Computed values

| crystal | space group | functional | net magnetic moment μ [μB/atom] |
|---|---|---|---|
| BaNi2B2O7 | Cmcm | PBE+U | 0.00 |